r2SCAN meta-GGA run on amorphous In-Ga-Zn oxide (In:Ga:Zn = 1:3:6), Zn atom (bonded to 4 O; 3.33 Å from the defect) at an O vacancy holding two H (charge 0; as two H on metals; the missing O was bonded to 1 Ga and 3 Zn; nearest metals Ga at 1.6 Å, Zn at 2.1 Å, Zn at 2.2 Å, Zn at 2.7 Å and Zn at 3.4 Å) (remark: not checked against measurements; a learned potential made the glass; with the core hole its sign may differ) finished: Zn 1s BE shift (initial state only) vs. mean Zn BE of the defect-free film = -0.30 eV, Zn 1s binding energy shift without final-state effects, relative to the same atom in the absence of the defect = -0.07 eV
r2SCAN meta-GGA run on amorphous indium-zinc oxide (1:5 In:Zn), Zn atom (bonded to 4 O; 3.50 Å from the defect) at an O vacancy holding two H (charge +2; as one H on metal and a hydroxyl; the missing O was bonded to 2 In and 2 Zn; nearest metals Zn at 1.8 Å, In at 2.4 Å, In at 2.4 Å, Zn at 2.8 Å and Zn at 3.6 Å) (remark: not checked against measurements; a learned potential made the glass; without the cell's charged background, about 0.2 eV higher per unit of positive charge; with the core hole its sign may differ) finished: Zn 1s BE shift (initial state only) vs. mean Zn BE of the defect-free film = -0.08 eV, Zn 1s binding energy shift without final-state effects, relative to the same atom in the absence of the defect = 0.07 eV